Calculated properties

* the gas-phase reaction BCl2(OH) → BCl2 + OH: PBE0-D3(BJ) B-L bond length in the reactant (L = leaving ligand, bound through O) 1.341 Å, total Wiberg-Mayer bond order to the leaving ligand 1.20, relaxed force constant (1/compliance constant) of the scissile bond 681 N/m, Σq_Bader over the atoms of the leaving ligand, reactant state -0.78 e, non-ZPE-corrected dissociation energy to fragments in their unrelaxed geometries 619 kJ/mol